Calculated properties

Compound, Symmetry, Case, Theory, Theoretical density [g/cm^3], ⟨dNN⟩ [angstrom], Lattice parameter along the a axis [angstrom], b-axis lattice constant [angstrom], Unit-cell edge length c [angstrom], β (conventional cell) [degrees]
Pt2SSe3, Pm, Pm order with 33% unlike pairs, r2SCAN+D3(BJ), 8.884, 2.463, 8.254, 3.682, 8.261, 101.1